Computed values

When the Zr–F complex (Zr$_{\mathrm{Hf}}$–F$_{\mathrm{O}}$) in baddeleyite-type HfO$_2$ (defect charge +1, O site with CN = 3, host d(O–Hf) = 2.04–2.14 Å) is calculated with r2SCAN (remark: such values missed their lab check), the initial-state O 1s BE shift vs. pristine bulk (one atom at 2.0 Å from the defect center, lower-valued of 2 distinct environments there) is 0.31 eV, the O 1s BE(defective) − BE(pristine), initial state only, single atom, higher-valued of 2 kinds of site at 2.0 Å from the defect centre is 0.39 eV, the initial-state ΔBE(O 1s) vs. defect-free crystal (single atom at r = 2.2 Å from defect center) is 0.27 eV, the initial-state ΔBE(O 1s) vs. defect-free crystal (single atom at r = 2.4 Å from defect center) is 0.24 eV, the O 1s ΔBE (initial state, defective minus perfect crystal, 2-atom average at 3.1 Å from the defect center) is 0.26 eV and the initial-state O 1s BE shift vs. pristine bulk (one atom at 3.2 Å from the defect center, lower-valued of 2 distinct environments there) is 0.21 eV.
We ran r2SCAN on the Mg–C complex (Mg$_{\mathrm{Zr}}$–C$_{\mathrm{O}}$) in monoclinic ZrO$_2$ in No. 14 (defect charge -2, O site with CN = 3, host d(O–Zr) = 2.05–2.16 Å) (remark: such values missed their lab check) and found that its initial-state ΔBE(O 1s) vs. defect-free crystal (single atom at r = 2.1 Å from defect center) is -0.53 eV, its initial-state ΔBE(O 1s) vs. defect-free crystal (single atom at r = 2.2 Å from defect center) is -0.65 eV, its initial-state ΔBE(O 1s) vs. defect-free crystal (single atom at r = 2.5 Å from defect center) is -0.60 eV, its initial-state ΔBE(O 1s) vs. defect-free crystal (single atom at r = 2.7 Å from defect center) is -0.75 eV, its initial-state ΔBE(O 1s) vs. defect-free crystal (single atom at r = 2.9 Å from defect center) is -0.49 eV and its initial-state ΔBE(O 1s) vs. defect-free crystal (single atom at r = 3.0 Å from defect center) is 1.32 eV.